KLiO4Zn3 [Cm, No. 8] / HSE06 / formation energy -1.59 eV per atom
CsEuTe2 [P63/mmc] / PBEsol+SOC / computed band gap 0.00 eV
MnOsTa2 [P4/mmm, No. 123] / PBEsol / density 17.01 g/cm³ / mean distance to the nearest neighbour 2.655 Å / lattice constant a 3.075 Å / lattice constant c 6.267 Å / mean distance from the Os site to its 14 nearest neighbours 2.888 Å
CH3BCl5NSi [P2_1/m, No. 11] / HSE06+D3(BJ) / computed smallest direct gap 6.510 eV / hole mass (harmonic mean over directions) 2.934 m_e
S6Sn2Ti [P-31m, No. 162] / LDA / elastic constant C44 14.30 GPa / Poisson's ratio (Hill average) 0.273
Ir2MnZn [Fm-3m, No. 225] / MS-PBEl (remark: not the ground state) / density of states within about 0.2 eV of the Fermi level 0.648 states/eV per atom / mean Fermi velocity 2.998 10⁵ m/s / spin polarisation near the Fermi level 87.64 % / largest spin moment on one atom 3.064 μB
Al4CoIr2Ni [P4mm, No. 99] / r2SCAN / elastic constant C13 145.4 GPa / elastic constant C33 304.5 GPa / elastic constant C44 140.8 GPa / largest spin moment on one atom 0.901 μB / Poisson's ratio (Hill average) 0.255 / longitudinal speed of sound in a polycrystal 6.066 km/s
CoMn5Si6 [Immm, No. 71] / r2SCAN (remark: not the ground state) / magnetic moment 0.88 μB per atom
Sc4GaSeS2 [P2/m] / PBEsol / bulk modulus 92 GPa
FeGaMo [I4mm, No. 107] / PET-OMat-S (machine-learned potential) / bulk modulus 182 GPa
ordered AlP0.5As0.5 [P3m1, No. 156] / MACE-MPA-0 (machine-learned potential) / volume 22.1 Å³ per atom
MgS2Sn [I-42d, No. 122] / LDA (remark: doubtful: it includes the strain energy of another functional's geometry) / formation energy -0.79 eV per atom